Simulation summary

tetragonal tristrontium silicate (space group #130)
functional: r²SCAN
formation energy: -3.22 eV atom⁻¹

monoclinic Ba3 Ca1 Ge1 N4 (space group #14)
functional: r²SCAN
formation energy: -0.74 eV atom⁻¹

FeNiB (space group Pnma)
functional: r²SCAN
formation energy: -0.26 eV atom⁻¹

monoclinic Cu2 O3 Ta1 (space group #13)
functional: r²SCAN
formation energy: -1.87 eV atom⁻¹